First-principles data

According to DD-PBE0 on HSE06 geometries, $\mathrm{Te_{O}}$ in m-HfO$_2$ (charge -1, spin 1/2, on the O site with 3 Hf at a mean 2.08 Å, about C1 symmetry, nucleus: O with 4 Hf at 2.10 to 2.27 Å, 2.1 Å from the atom with the most spin) has an isotropic ¹⁷O hyperfine constant A$_{iso}$ of 1.38 MHz, an electron–nuclear dipolar coupling constant T for ¹⁷O (A∥ = A$_{iso}$ + 2T) of -6.79 MHz, a C$_Q$(¹⁷O) of -0.52 MHz and a spin density integrated over the atom's Voronoi cell of 0.077 electrons.
At the PBEsol on HSE06 geometries level, a $\mathrm{H_{i}}$-$\mathrm{Mg_{Al}}$ pair in theta-Al$_2$O$_3$ (C2/m) (charge -1, spin 1/2, on the Al site with 6 O at a mean 1.93 Å, about C1 symmetry, nucleus: O with 1 H at 1.43 Å, 2 Al at 1.75 to 1.87 Å and 1 Mg at 2.06 Å, 1.43 Å from the atom with the most spin) (remark: this charge is never the stable one) shows an isotropic ¹⁷O hyperfine constant A$_{iso}$ of -154 MHz, an electron–nuclear dipolar coupling constant T for ¹⁷O (A∥ = A$_{iso}$ + 2T) of -32.2 MHz, a C$_Q$(¹⁷O) of 2.48 MHz and a spin density integrated over the atom's Voronoi cell of 0.205 electrons.